Relaxed structures from a DFT study of the reaction H(g) + NH2* → NH* + H2(g) (abstraction by a radical) at a surface C atom on otherwise H-covered diamond(001)-2×1

They can include metastable forms and reference structures, such as a clean host or a free molecule. Learned potentials proposed many of the starting structures, and made any amorphous part.

A slab (C112H33N), relaxed in r2SCAN+rVV10 with the first 48 atoms held:
146
Lattice="10.0618 0 0 0 10.0618 0 0 0 22.5" pbc="T T F"
H 0 2.59 6
H 2.515 2.59 6
H 5.031 2.59 6
H 7.546 2.59 6
H 0 4.957 6
H 2.515 4.957 6
H 5.031 4.957 6
H 7.546 4.957 6
H 0 7.62 6
H 2.515 7.62 6
H 5.031 7.62 6
H 7.546 7.62 6
H 0 9.988 6
H 2.515 9.988 6
H 5.031 9.988 6
H 7.546 9.988 6
C 0 2.973 7.01
C 2.515 2.973 7.01
C 5.031 2.973 7.01
C 7.546 2.973 7.01
C 0 4.573 7.01
C 2.515 4.573 7.01
C 5.031 4.573 7.01
C 7.546 4.573 7.01
C 0 8.004 7.01
C 2.515 8.004 7.01
C 5.031 8.004 7.01
C 7.546 8.004 7.01
C 0 9.604 7.01
C 2.515 9.604 7.01
C 5.031 9.604 7.01
C 7.546 9.604 7.01
C 1.258 0 7.785
C 3.773 0 7.785
C 6.289 0 7.785
C 8.804 0 7.785
C 1.258 2.515 7.785
C 3.773 2.515 7.785
C 6.289 2.515 7.785
C 8.804 2.515 7.785
C 1.258 5.031 7.785
C 3.773 5.031 7.785
C 6.289 5.031 7.785
C 8.804 5.031 7.785
C 1.258 7.546 7.785
C 3.773 7.546 7.785
C 6.289 7.546 7.785
C 8.804 7.546 7.785
C 1.265 1.258 8.623
C 3.765 1.258 8.623
C 6.296 1.258 8.623
C 8.797 1.257 8.621
C 1.265 6.288 8.623
C 3.765 6.288 8.623
C 6.296 6.288 8.622
C 8.797 6.289 8.621
C 1.267 3.773 8.783
C 3.763 3.773 8.784
C 6.298 3.773 8.783
C 8.795 3.773 8.782
C 1.267 8.804 8.782
C 3.764 8.804 8.781
C 6.299 8.804 8.781
C 8.795 8.804 8.782
C 0 1.258 9.497
C 5.03 1.259 9.499
C 0 6.289 9.497
C 5.03 6.287 9.499
C 2.515 1.259 9.6
C 7.547 1.257 9.596
C 0 3.773 9.586
C 5.029 3.773 9.589
C 2.516 6.288 9.6
C 7.547 6.289 9.596
C 0 8.804 9.586
C 5.033 8.804 9.583
C 2.515 3.773 9.69
C 7.546 3.773 9.685
C 2.515 8.804 9.686
C 7.547 8.804 9.685
C 0 0.015 10.392
C 5.033 0.014 10.39
C -0.001 2.5 10.391
C 5.03 2.503 10.398
C -0.001 5.046 10.391
C 5.03 5.044 10.398
C 0.001 7.531 10.392
C 5.033 7.532 10.389
C 2.515 0.013 10.571
C 7.548 0.012 10.57
C 2.513 2.505 10.579
C 7.548 2.5 10.568
C 2.513 5.041 10.578
C 7.548 5.046 10.568
C 2.515 7.534 10.571
C 7.548 7.534 10.57
C 1.169 0.015 11.384
C 3.864 0.013 11.376
C 6.202 0.014 11.38
C 8.893 0.014 11.382
C 1.164 2.503 11.385
C 3.862 2.502 11.394
C 6.206 2.501 11.38
C 8.891 2.5 11.379
C 1.164 5.043 11.385
C 3.862 5.045 11.393
C 6.206 5.046 11.38
C 8.891 5.046 11.379
C 1.169 7.531 11.384
C 3.864 7.534 11.376
C 6.202 7.533 11.38
C 8.893 7.532 11.382
C 4.223 1.25 12.204
C 0.81 1.259 12.207
C 5.846 1.256 12.205
C 9.249 1.258 12.205
C 0.799 3.773 12.183
C 4.225 3.774 12.211
C 5.862 3.773 12.17
C 9.243 3.773 12.174
C 0.81 6.287 12.207
C 4.222 6.296 12.204
C 5.846 6.29 12.205
C 9.249 6.288 12.205
C 0.813 8.804 12.179
C 4.219 8.804 12.174
C 5.845 8.804 12.177
C 9.249 8.804 12.179
H 3.779 1.209 13.203
H 1.244 1.264 13.212
H 6.283 1.254 13.21
H 8.813 1.259 13.21
H 1.235 3.774 13.18
H 6.278 3.773 13.184
H 8.815 3.773 13.181
H 1.245 6.282 13.212
H 3.778 6.334 13.203
H 6.283 6.293 13.21
H 8.813 6.288 13.21
H 1.236 8.805 13.189
H 3.792 8.805 13.182
H 6.269 8.804 13.186
H 8.824 8.804 13.188
N 3.637 3.776 13.541
H 3.939 2.954 14.051
H 3.981 4.571 14.067

A slab (C112H34N, net moment 1 μB), relaxed in r2SCAN+rVV10 with the first 48 atoms held:
147
Lattice="10.0618 0 0 0 10.0618 0 0 0 22.5" pbc="T T F"
H 0 2.59 6
H 2.515 2.59 6
H 5.031 2.59 6
H 7.546 2.59 6
H 0 4.957 6
H 2.515 4.957 6
H 5.031 4.957 6
H 7.546 4.957 6
H 0 7.62 6
H 2.515 7.62 6
H 5.031 7.62 6
H 7.546 7.62 6
H 0 9.988 6
H 2.515 9.988 6
H 5.031 9.988 6
H 7.546 9.988 6
C 0 2.973 7.01
C 2.515 2.973 7.01
C 5.031 2.973 7.01
C 7.546 2.973 7.01
C 0 4.573 7.01
C 2.515 4.573 7.01
C 5.031 4.573 7.01
C 7.546 4.573 7.01
C 0 8.004 7.01
C 2.515 8.004 7.01
C 5.031 8.004 7.01
C 7.546 8.004 7.01
C 0 9.604 7.01
C 2.515 9.604 7.01
C 5.031 9.604 7.01
C 7.546 9.604 7.01
C 1.258 0 7.785
C 3.773 0 7.785
C 6.289 0 7.785
C 8.804 0 7.785
C 1.258 2.515 7.785
C 3.773 2.515 7.785
C 6.289 2.515 7.785
C 8.804 2.515 7.785
C 1.258 5.031 7.785
C 3.773 5.031 7.785
C 6.289 5.031 7.785
C 8.804 5.031 7.785
C 1.258 7.546 7.785
C 3.773 7.546 7.785
C 6.289 7.546 7.785
C 8.804 7.546 7.785
C 1.265 1.258 8.623
C 3.765 1.258 8.623
C 6.296 1.258 8.623
C 8.797 1.257 8.622
C 1.265 6.288 8.623
C 3.765 6.288 8.623
C 6.296 6.288 8.622
C 8.797 6.289 8.621
C 1.267 3.773 8.783
C 3.763 3.773 8.784
C 6.298 3.774 8.783
C 8.795 3.773 8.782
C 1.267 8.804 8.782
C 3.764 8.804 8.782
C 6.3 8.804 8.781
C 8.795 8.804 8.782
C 0 1.258 9.497
C 5.03 1.259 9.499
C 0 6.289 9.497
C 5.03 6.287 9.499
C 2.516 1.259 9.6
C 7.547 1.257 9.596
C 0 3.773 9.586
C 5.029 3.773 9.589
C 2.515 6.288 9.6
C 7.547 6.289 9.596
C 0.001 8.804 9.586
C 5.032 8.805 9.583
C 2.515 3.773 9.69
C 7.547 3.773 9.685
C 2.515 8.804 9.686
C 7.548 8.804 9.685
C 0.001 0.015 10.393
C 5.033 0.014 10.39
C -0.001 2.5 10.392
C 5.03 2.503 10.398
C 5.031 5.043 10.398
C 10.061 5.046 10.391
C 0.001 7.531 10.392
C 5.034 7.532 10.388
C 2.515 0.013 10.572
C 7.548 0.012 10.571
C 2.513 2.505 10.579
C 7.548 2.5 10.568
C 2.512 5.041 10.579
C 7.548 5.046 10.568
C 2.515 7.534 10.571
C 7.548 7.534 10.57
C 1.169 0.015 11.384
C 3.864 0.013 11.377
C 6.202 0.014 11.381
C 8.894 0.014 11.382
C 1.164 2.503 11.385
C 3.863 2.502 11.392
C 6.206 2.501 11.381
C 8.891 2.5 11.379
C 1.164 5.043 11.385
C 3.86 5.043 11.394
C 6.206 5.045 11.381
C 8.891 5.046 11.379
C 1.169 7.531 11.383
C 3.863 7.535 11.375
C 6.203 7.533 11.38
C 8.894 7.532 11.382
C 0.81 1.259 12.208
C 4.222 1.25 12.205
C 5.846 1.256 12.206
C 9.249 1.258 12.206
C 0.799 3.773 12.183
C 4.225 3.772 12.212
C 5.862 3.773 12.171
C 9.243 3.773 12.174
C 0.81 6.287 12.207
C 4.225 6.297 12.196
C 5.847 6.291 12.204
C 9.249 6.288 12.205
C 0.813 8.804 12.18
C 4.22 8.804 12.174
C 5.845 8.804 12.177
C 9.249 8.804 12.179
H 3.778 1.215 13.203
H 1.245 1.264 13.213
H 6.283 1.254 13.21
H 8.813 1.259 13.21
H 1.234 3.773 13.18
H 6.277 3.774 13.185
H 8.815 3.773 13.182
H 1.246 6.284 13.212
H 6.278 6.293 13.211
H 8.814 6.287 13.21
H 3.78 6.352 13.208
H 1.237 8.802 13.189
H 3.792 8.799 13.182
H 6.268 8.803 13.187
H 8.825 8.804 13.188
N 3.633 3.767 13.538
H 3.894 4.606 14.044
H 3.997 2.99 14.077
H 3.202 6.836 14.73

A slab (C112H34N, net moment 1 μB), relaxed in r2SCAN+rVV10 with the first 48 atoms held:
147
Lattice="10.0618 0 0 0 10.0618 0 0 0 22.5" pbc="T T F"
H 0 2.59 6
H 2.515 2.59 6
H 5.031 2.59 6
H 7.546 2.59 6
H 0 4.957 6
H 2.515 4.957 6
H 5.031 4.957 6
H 7.546 4.957 6
H 0 7.62 6
H 2.515 7.62 6
H 5.031 7.62 6
H 7.546 7.62 6
H 0 9.988 6
H 2.515 9.988 6
H 5.031 9.988 6
H 7.546 9.988 6
C 0 2.973 7.01
C 2.515 2.973 7.01
C 5.031 2.973 7.01
C 7.546 2.973 7.01
C 0 4.573 7.01
C 2.515 4.573 7.01
C 5.031 4.573 7.01
C 7.546 4.573 7.01
C 0 8.004 7.01
C 2.515 8.004 7.01
C 5.031 8.004 7.01
C 7.546 8.004 7.01
C 0 9.604 7.01
C 2.515 9.604 7.01
C 5.031 9.604 7.01
C 7.546 9.604 7.01
C 1.258 0 7.785
C 3.773 0 7.785
C 6.289 0 7.785
C 8.804 0 7.785
C 1.258 2.515 7.785
C 3.773 2.515 7.785
C 6.289 2.515 7.785
C 8.804 2.515 7.785
C 1.258 5.031 7.785
C 3.773 5.031 7.785
C 6.289 5.031 7.785
C 8.804 5.031 7.785
C 1.258 7.546 7.785
C 3.773 7.546 7.785
C 6.289 7.546 7.785
C 8.804 7.546 7.785
C 1.266 1.258 8.623
C 3.766 1.258 8.623
C 6.296 1.258 8.622
C 8.796 1.257 8.621
C 1.266 6.288 8.623
C 3.765 6.288 8.624
C 6.296 6.288 8.622
C 8.797 6.289 8.622
C 1.268 3.773 8.784
C 3.763 3.773 8.784
C 6.298 3.773 8.782
C 8.794 3.773 8.781
C 1.268 8.804 8.782
C 3.764 8.804 8.782
C 6.299 8.804 8.781
C 8.795 8.804 8.782
C 0 1.257 9.497
C 5.03 1.259 9.498
C 0 6.289 9.497
C 5.03 6.288 9.499
C 2.516 1.259 9.6
C 7.546 1.257 9.595
C 0 3.774 9.586
C 5.03 3.773 9.588
C 2.516 6.288 9.601
C 7.546 6.29 9.595
C 0.001 8.804 9.586
C 5.032 8.804 9.584
C 2.516 3.774 9.691
C 7.546 3.773 9.684
C 2.515 8.804 9.686
C 7.547 8.804 9.685
C 0 0.015 10.392
C 5.032 0.014 10.39
C 5.03 2.503 10.396
C 10.06 2.5 10.391
C 5.03 5.044 10.397
C 10.06 5.047 10.392
C 0 7.532 10.393
C 5.032 7.532 10.391
C 2.516 0.013 10.572
C 7.547 0.012 10.57
C 2.516 2.505 10.579
C 7.546 2.5 10.567
C 2.516 5.041 10.58
C 7.546 5.047 10.567
C 2.517 7.534 10.573
C 7.546 7.535 10.571
C 1.169 0.014 11.383
C 3.864 0.012 11.378
C 6.201 0.013 11.381
C 8.892 0.014 11.381
C 1.165 2.502 11.386
C 3.866 2.5 11.394
C 6.205 2.5 11.379
C 8.888 2.5 11.377
C 1.165 5.045 11.387
C 3.866 5.047 11.397
C 6.205 5.048 11.379
C 8.889 5.048 11.377
C 1.169 7.532 11.384
C 3.865 7.532 11.38
C 6.201 7.532 11.381
C 8.893 7.532 11.382
C 0.807 1.258 12.202
C 4.223 1.251 12.203
C 5.846 1.257 12.205
C 9.246 1.258 12.205
C 0.792 3.773 12.177
C 4.244 3.777 12.221
C 5.863 3.774 12.17
C 9.236 3.773 12.17
C 0.809 6.289 12.209
C 4.223 6.296 12.209
C 5.845 6.29 12.206
C 9.247 6.289 12.206
C 0.812 8.804 12.18
C 4.219 8.804 12.176
C 5.845 8.804 12.178
C 9.248 8.804 12.179
H 3.782 1.229 13.205
H 1.246 1.259 13.214
H 6.282 1.255 13.21
H 8.813 1.259 13.21
H 1.166 3.773 13.203
H 6.285 3.779 13.181
H 8.811 3.773 13.179
H 1.244 6.289 13.214
H 3.8 6.295 13.214
H 6.276 6.288 13.212
H 8.809 6.288 13.209
H 1.236 8.805 13.189
H 3.794 8.805 13.185
H 6.268 8.804 13.187
H 8.823 8.804 13.188
N 3.819 3.847 13.608
H 2.824 3.689 13.706
H 4.281 3.131 14.157
H 2.24 1.552 14.724

A slab (C112H32N, net moment 1 μB), relaxed in r2SCAN+rVV10 with the first 48 atoms held:
145
Lattice="10.0618 0 0 0 10.0618 0 0 0 22.5" pbc="T T F"
H 0 2.59 6
H 2.515 2.59 6
H 5.031 2.59 6
H 7.546 2.59 6
H 0 4.957 6
H 2.515 4.957 6
H 5.031 4.957 6
H 7.546 4.957 6
H 0 7.62 6
H 2.515 7.62 6
H 5.031 7.62 6
H 7.546 7.62 6
H 0 9.988 6
H 2.515 9.988 6
H 5.031 9.988 6
H 7.546 9.988 6
C 0 2.973 7.01
C 2.515 2.973 7.01
C 5.031 2.973 7.01
C 7.546 2.973 7.01
C 0 4.573 7.01
C 2.515 4.573 7.01
C 5.031 4.573 7.01
C 7.546 4.573 7.01
C 0 8.004 7.01
C 2.515 8.004 7.01
C 5.031 8.004 7.01
C 7.546 8.004 7.01
C 0 9.604 7.01
C 2.515 9.604 7.01
C 5.031 9.604 7.01
C 7.546 9.604 7.01
C 1.258 0 7.785
C 3.773 0 7.785
C 6.289 0 7.785
C 8.804 0 7.785
C 1.258 2.515 7.785
C 3.773 2.515 7.785
C 6.289 2.515 7.785
C 8.804 2.515 7.785
C 1.258 5.031 7.785
C 3.773 5.031 7.785
C 6.289 5.031 7.785
C 8.804 5.031 7.785
C 1.258 7.546 7.785
C 3.773 7.546 7.785
C 6.289 7.546 7.785
C 8.804 7.546 7.785
C 1.265 1.258 8.622
C 3.766 1.258 8.623
C 6.296 1.258 8.623
C 8.797 1.258 8.622
C 1.265 6.288 8.622
C 3.765 6.288 8.623
C 6.296 6.288 8.623
C 8.797 6.289 8.622
C 1.267 3.773 8.783
C 3.763 3.774 8.783
C 6.298 3.774 8.783
C 8.795 3.773 8.782
C 1.267 8.804 8.782
C 3.764 8.804 8.782
C 6.299 8.804 8.781
C 8.795 8.804 8.782
C 0 1.258 9.497
C 5.031 1.259 9.498
C 0 6.289 9.498
C 5.03 6.288 9.499
C 2.515 1.258 9.598
C 7.546 1.257 9.598
C 0 3.773 9.586
C 5.03 3.773 9.589
C 2.515 6.289 9.598
C 7.546 6.289 9.598
C 0 8.804 9.586
C 5.032 8.805 9.584
C 2.516 3.773 9.688
C 7.546 3.773 9.687
C 2.515 8.805 9.685
C 7.547 8.804 9.686
C 0.001 0.015 10.393
C 5.032 0.014 10.39
C 0 2.5 10.392
C 5.03 2.502 10.395
C 0 5.046 10.392
C 5.029 5.042 10.399
C 0 7.532 10.393
C 5.032 7.533 10.39
C 2.516 0.012 10.571
C 7.547 0.013 10.572
C 2.514 2.502 10.573
C 7.549 2.502 10.57
C 2.513 5.043 10.575
C 7.549 5.045 10.57
C 2.515 7.534 10.57
C 7.547 7.534 10.572
C 1.169 0.015 11.383
C 3.863 0.014 11.378
C 6.2 0.015 11.382
C 8.894 0.015 11.383
C 1.167 2.501 11.383
C 3.862 2.493 11.383
C 6.2 2.499 11.384
C 8.893 2.501 11.382
C 1.166 5.044 11.384
C 6.199 5.046 11.386
C 8.893 5.046 11.382
C 3.859 5.052 11.39
C 1.169 7.532 11.383
C 3.864 7.536 11.375
C 6.201 7.534 11.381
C 8.894 7.532 11.383
C 0.813 1.258 12.208
C 4.217 1.251 12.206
C 5.84 1.256 12.208
C 9.251 1.258 12.207
C 0.81 3.772 12.182
C 4.192 3.761 12.212
C 5.879 3.772 12.178
C 9.248 3.773 12.179
C 0.812 6.288 12.207
C 4.22 6.299 12.203
C 5.843 6.292 12.208
C 9.25 6.289 12.207
C 0.814 8.805 12.18
C 4.218 8.805 12.175
C 5.843 8.805 12.178
C 9.249 8.805 12.18
H 1.251 1.264 13.211
H 3.783 1.259 13.206
H 6.272 1.257 13.214
H 8.816 1.258 13.212
H 1.239 3.766 13.187
H 6.288 3.768 13.192
H 8.823 3.772 13.187
H 1.245 6.287 13.213
H 3.78 6.34 13.204
H 6.277 6.293 13.213
H 8.816 6.289 13.212
H 1.237 8.805 13.189
H 3.791 8.805 13.183
H 6.266 8.805 13.188
H 8.826 8.805 13.189
N 3.725 3.683 13.538
H 3.841 4.604 13.968
